| Crystal | Symmetry | System | Functional | Remark | Result |
|---|---|---|---|---|---|
| BaCr2O8V2 | P1 | - | PBE+U | - | largest spin moment on one atom 3.020 μB |
| ordered Ge0.5Si0.5O2 | Cmmm | - | optB88-vdW | - | volume 9 Å³/atom |
| AuH2Zn | P4/mmm | - | PET-OMAD-S (machine-learned potential) | doubtful: it relaxed to a cell whose proportions differ from the given one's by over 8% | energy of formation 0.5 eV/atom |
| ordered InP0.5Sb0.5 | R3m | -0.75% uniaxial strain along [0001] | vdW-DF-cx | - | density of states within about 0.2 eV of the Fermi level 0.048 states/eV per atom; energy relative to the unstrained cell 0.406 meV/atom; uniaxial stress, positive in tension -0.577 GPa |